First-principles data

## (101) face of α-cristobalite (SiO2) bearing 4.9 single silanols (≡Si–OH) per square nanometre, reaction B-O-H* + SiCl4 → B-O-SiCl3* + HCl (next cycle's ligand exchange; following O-H* + BCl3 → O-BCl2* + HCl and then O-BCl2* + H2O → O-BCl(OH)* + HCl and then O-BCl(OH)* + H2O → O-B(OH)2* + HCl; the grafted B is bonded to one O of the surface), 1.63 nm² cell
r2SCAN+rVV10 results
vacuum-aligned highest occupied eigenvalue of the initial slab: -8.05 eV
lowest unoccupied eigenvalue of the slab prior to the step (E_vac = 0): -1.42 eV
highest occupied level of the slab relative to the vacuum level after the reaction and removal of any gaseous product: -7.83 eV
lowest unoccupied energy level of the product slab with respect to vacuum, without any gaseous by-product: -1.30 eV

## Si0.5Ge0.5(100)-(2×1), with one H on each dimer atom, etch step (*Ge)(*Si)GeH2 → the surface without it + GeH2(g) (GeH2 leaving; once the site has reacted with 1 H2), at the Ge that starts bonded to H at 1.53, H at 1.54, Si at 2.39 and Ge at 2.43 Å, whose 2.39 Å bond breaks, whose 2.43 Å bond breaks, 1.22 nm² cell
r2SCAN+rVV10 results
remark: its k-points omit Γ, so the gap may be too wide; one random arrangement of the alloy
pre-reaction highest occupied energy level of the slab with respect to vacuum: -5.07 eV
vacuum-referenced lowest unoccupied eigenvalue of the slab prior to the step: -3.31 eV
highest occupied energy level of the slab relative to vacuum after the reaction step and removal of any gaseous product: -5.17 eV
vacuum-aligned lowest unoccupied level of the product slab, free of gaseous products: -4.46 eV